Relaxed structures from a DFT study of the aqueous cleavage of the Si-H bond of SiH(OH)2-H by HF2⁻; 3 further explicit waters

They can include metastable forms and fragments. Learned potentials proposed many of the starting structures.

The reactants' complex (2 F, 11 H, 5 O and 1 Si atoms, charge -1, singlet), relaxed in B3LYP-D4 in a continuum of water:
19
pbc="F F F"
O -0.194 2.104 -1.347
Si -1.624 1.391 -0.966
O -1.869 -0.05 -1.722
H -2.686 2.294 -1.456
F 1.845 -1.539 -1.449
F -0.351 -2.02 -0.902
O 1.991 0.973 -0.315
O 1.134 0.434 2.235
O -0.661 -1.56 1.703
H 0.642 1.705 -0.966
H -1.704 1.196 0.504
H -1.316 -0.824 -1.433
H 0.85 -1.773 -1.209
H 1.739 0.785 0.624
H 2.033 0.09 -0.738
H 1.816 0.055 2.81
H 0.484 -0.3 2.085
H -1.557 -1.206 1.803
H -0.572 -1.755 0.738

The products' complex (2 F, 11 H, 5 O and 1 Si atoms, charge -1, singlet), relaxed in B3LYP-D4 in a continuum of water:
19
pbc="F F F"
O -1.567 0.039 -0.479
Si -0.801 1.284 -1.166
O 0.649 0.959 -1.818
H -4.158 2.768 -0.185
F -0.583 2.436 -0.032
F -0.538 -1.373 1.301
O 1.325 0.293 2.049
O 2.436 -0.372 -0.398
O 1.076 -2.782 -0.187
H -1.15 -0.537 0.255
H -1.655 1.876 -2.2
H 1.349 0.457 -1.295
H 0.595 -0.357 1.851
H 2.196 -0.067 0.51
H 1.77 -0.055 2.836
H 2.064 -1.286 -0.426
H -4.013 2.044 0
H 0.409 -2.306 0.381
H 0.596 -3.02 -0.995

An intermediate (2 F, 11 H, 5 O and 1 Si atoms, charge -1, singlet), relaxed in B3LYP-D4 in a continuum of water:
19
pbc="F F F"
O 1.336 0.132 0.787
Si 0.077 1.226 1.085
O 0.716 2.354 -0.205
H 0.297 2.25 2.133
F -0.62 0.134 2.304
F 0.515 1.816 -2.493
O -1.113 -2.284 -1.405
O 1.224 -0.779 -1.85
O -1.644 -2.195 1.373
H 1.328 -0.638 1.375
H -1.168 1.118 0.291
H 0.97 0.07 -2.267
H 0.615 2.078 -1.436
H -1.274 -2.219 -0.439
H -0.303 -1.75 -1.568
H 1.594 2.733 -0.038
H 1.373 -0.522 -0.912
H -1.32 -1.348 1.751
H -2.603 -2.179 1.513
